- Mg2SiO4 (dimagnesium silicate) (Cmc2_1, orthorhombic), substitutional molybdenum impurity at the silicon site, substitution level 1/6: mBEEF (remark: doubtful: it includes the strain energy of another functional's geometry) ΔE_sub 3.31 eV
- W2TiMoS8 (P3m1, trigonal), substitutional vanadium impurity at the molybdenum site, substitution level 1/4: r2SCAN+rVV10+SOC ΔE_sub 0.01 eV
- Mg5VRh6 (Cmmm, orthorhombic): PBEsol V/N 14.4 Å3/atom
- V3Mo3Al (P-1), (010) surface, 11.3 Å film: r2SCAN electronic density of states near the Fermi level (within about 0.2 eV) 0.766 states/eV per atom
- Rh3Pt5 (I4/mmm, tetragonal), substitutional zinc impurity at the platinum site (next to 8 Pt and 4 Rh), Zn doping level: 5%: r2SCAN electronic density of states near the Fermi level (within about 0.4 eV) 1.434 states/eV per atom
- Heusler HfPd2Sn(110) surface, 11.5 Å thick film: OFR2 (remark: doubtful: it includes the strain energy of another functional's geometry) specific surface energy 1.42 J/m²
- SnReS4 (Cm, monoclinic): r2SCAN+D3(BJ) (remark: doubtful: the cells may differ in a second way, such as a distortion that only some of them made, so their differences needn't come from the stated change) V/N 20.3 Å3/atom
- Pd3Sb2(010) surface (Ibam, orthorhombic), 10.9 Å thick film: LDA electronic density of states near the Fermi level (within about 0.2 eV) 0.489 states/eV per atom
- YRuO3 (Pnma), (100) surface, 5.8 Å film: r2SCAN specific surface energy 1.65 J/m²
- SrCaAuAl(110) surface (Amm2, orthorhombic), 7.8 Å thick film: HSE06 calculated band gap 0.00 eV
- VMoMnFeAl (R3m), In substituting for Al, 1 in 7: r2SCAN electronic density of states near the Fermi level (within about 0.4 eV) 0.582 states/eV per atom
- MnIrCoAl(110) surface (F-43m, cubic), 10.3 Å thick film: MGGAC calculated band gap 0.00 eV
- TaAu2Cu (P4/mmm), neutral Ta-on-Cu antisite, 32-atom cell: PBEsol electronic density of states near the Fermi level (within about 0.4 eV) 0.596 states/eV per atom
- FePt2Ni (P4/mmm, tetragonal), substitutional tin impurity at the nickel site, substitution level 1/8: r2SCAN (remark: doubtful) total magnetic moment per cell 39.56 μ_B
- Ta3TiC4 (R-3m), (11-20) surface, 4.7 Å film: HISS calculated band gap 0.00 eV
- ScZrPd4Ga2 (P-6m2, hexagonal), substitutional silver impurity at the palladium site (next to 3 Ga, 4 Pd, 3 Sc and 1 Zr), substitution level 1/16: HSE06 ΔE_sub 1.48 eV